C<sub>2</sub>CuMn<sub>4</sub>Zn (P-6m2) / r²SCAN / nearest-neighbour Mn–C distance: 1.96 angstrom / nearest-neighbour Mn–Cu distance: 2.62 angstrom / nearest-neighbour Mn–Zn distance: 2.68 angstrom
Y3SnN2 (P63/mmc) / r²SCAN / nearest-neighbour Y–N distance: 2.38 angstrom / nearest-neighbour Y–Sn distance: 3.24 angstrom
Co3B7O13Cl (R3c) / r2SCAN+U / nearest-neighbour B–O distance: 1.37 angstrom / nearest-neighbour Co–O distance: 2.03 angstrom / nearest-neighbour Co–Cl distance: 2.52 angstrom
NiSi<sub>3</sub>Y<sub>3</sub> (C2/m) / r²SCAN / nearest-neighbour Ni–Si distance: 2.38 angstrom / Si–Si nearest-neighbor distance: 2.49 angstrom / nearest-neighbour Y–Si distance: 2.92 angstrom
AlLaNi (Pnma) / r²SCAN / nearest-neighbour Ni–Al distance: 2.45 angstrom / nearest-neighbour La–Ni distance: 2.72 angstrom
I<sub>2</sub>Pr<sub>2</sub>Sn (P-3m1) / r2SCAN+rVV10 / nearest-neighbour Pr–Sn distance: 3.16 angstrom / nearest-neighbour Pr–I distance: 3.28 angstrom
Rb2AgAcBr6 (P21/c) / r2SCAN+rVV10 / nearest-neighbour Ag–Br distance: 2.83 angstrom / nearest-neighbour Ac–Br distance: 3.01 angstrom / nearest-neighbour Rb–Br distance: 3.42 angstrom
Bi<sub>4</sub>Ga<sub>3</sub>In<sub>9</sub>S<sub>24</sub> (Pm) / r2SCAN+rVV10 / nearest-neighbour Ga–S distance: 2.24 angstrom / nearest-neighbour In–S distance: 2.41 angstrom / nearest-neighbour Bi–S distance: 2.65 angstrom
I<sub>4</sub>InMnTl (P2<sub>1</sub>/m) / r2SCAN+U+rVV10 / nearest-neighbour Mn–I distance: 2.69 angstrom / nearest-neighbour Tl–I distance: 3.45 angstrom / nearest-neighbour In–I distance: 3.47 angstrom
Ba<sub>3</sub>MoO<sub>6</sub> (C2/m) / r²SCAN / nearest-neighbour Mo–O distance: 1.93 angstrom / nearest-neighbour Ba–O distance: 2.58 angstrom
Br<sub>6</sub>InRbZr (P-31c) / r2SCAN+rVV10 / nearest-neighbour Zr–Br distance: 2.64 angstrom / nearest-neighbour In–Br distance: 3.22 angstrom / nearest-neighbour Rb–Br distance: 3.36 angstrom
Cs2CuH3 (P63/mmc) / r2SCAN+rVV10 / nearest-neighbour Cu–H distance: 1.58 angstrom / nearest-neighbour Cs–H distance: 2.92 angstrom
AuFr<sub>5</sub>O<sub>2</sub>Po (P4/mmm) / r2SCAN+rVV10 / nearest-neighbour Au–O distance: 2.00 angstrom / nearest-neighbour Fr–O distance: 2.94 angstrom / nearest-neighbour Fr–Po distance: 4.08 angstrom
CoO<sub>8</sub>P<sub>2</sub>Sr (R-3) / r2SCAN+U / nearest-neighbour P–O distance: 1.52 angstrom / nearest-neighbour Co–O distance: 1.87 angstrom / nearest-neighbour Sr–O distance: 2.74 angstrom
AgCsI<sub>3</sub>Na (P2<sub>1</sub>/m) / r2SCAN+rVV10 / nearest-neighbour Ag–I distance: 2.84 angstrom / nearest-neighbour Na–I distance: 3.12 angstrom / nearest-neighbour Cs–I distance: 3.73 angstrom
Ga<sub>3</sub>IrY<sub>3</sub> (C2/m) / r²SCAN / nearest-neighbour Ir–Ga distance: 2.49 angstrom / Ga–Ga nearest-neighbor distance: 2.58 angstrom / nearest-neighbour Y–Ga distance: 2.98 angstrom
HfZr2Ga9 (P4/mmm) / r²SCAN / Ga–Ga nearest-neighbor distance: 2.88 angstrom / nearest-neighbour Hf–Ga distance: 2.88 angstrom / nearest-neighbour Zr–Ga distance: 2.88 angstrom
Ag<sub>9</sub>Ca<sub>11</sub>Pd<sub>4</sub> (Cmmm) / r²SCAN / nearest-neighbour Ca–Pd distance: 2.88 angstrom / nearest-neighbour Pd–Ag distance: 2.97 angstrom / nearest-neighbour Ca–Ag distance: 3.15 angstrom
TaAsO4 (P-1) / r²SCAN / nearest-neighbour As–O distance: 1.75 angstrom / nearest-neighbour Ta–O distance: 1.84 angstrom
PPt<sub>5</sub>Zn (P4/mmm) / r²SCAN / nearest-neighbour Pt–P distance: 2.43 angstrom / nearest-neighbour Pt–Zn distance: 2.75 angstrom
CrFSb<sub>2</sub> (I4/mmm) / r²SCAN / nearest-neighbour Cr–Sb distance: 2.88 angstrom / nearest-neighbour Sb–F distance: 2.88 angstrom
CdCl<sub>6</sub>K<sub>2</sub>Ni (R-3m) / r2SCAN+U+rVV10 / nearest-neighbour Ni–Cl distance: 2.39 angstrom / nearest-neighbour Cd–Cl distance: 2.57 angstrom / nearest-neighbour K–Cl distance: 3.45 angstrom
Na4BiIn3S8 (R-3m) / r²SCAN / nearest-neighbour In–S distance: 2.66 angstrom / nearest-neighbour Bi–S distance: 2.78 angstrom / nearest-neighbour Na–S distance: 2.82 angstrom
C<sub>13</sub>H<sub>14</sub>O<sub>2</sub> (P2<sub>1</sub>) / r2SCAN+rVV10 / nearest-neighbour C–H distance: 1.08 angstrom / nearest-neighbour C–O distance: 1.22 angstrom / C–C nearest-neighbor distance: 1.37 angstrom